## gaseous Nb(N(CH3)2)5
PBE0-D3(BJ) results
minimum Nb–N distance between the central atom and the ligands: 1.983 Å
longest Nb–N distance, centre to ligand: 2.04 Å
central-atom Nb partial charge, IAO scheme: 1.49 e
Q_Bader(Nb), central atom: 2.52 e

## NNb (space group Fm-3m, cubic), in shear on (001) along [110], other stresses relaxed
r2SCAN results
remark: in r2SCAN the structure is unstable, or nearly so, even before it's strained
shortest Nb–N bond length at peak stress among bonds present in the unstrained crystal: 2.19 Å
longest Nb-N distance at maximum stress among pairs that are neighbours in the undeformed lattice: 2.45 Å

## gaseous Nb(NtBu)(NEt2)3⁺, doublet, cation of: (tert-butylimido)tris(diethylamido)niobium (TBTDEN)
ωB97X-D3(BJ) results
length of the shortest bond between central Nb and ligand N: 1.746 Å
longest Nb–N distance from the central atom to a ligand: 2.155 Å
minimum N-Nb-N angle: 97 °
widest N–Nb–N angle: 121 °

## gaseous Nb(NtBu)(NEt2)⁺, doublet, rearranged, cation of: (tert-butylimido)(diethylamido)niobium
ωB97X-D3(BJ) results
Nb-N distance (min.): 1.714 Å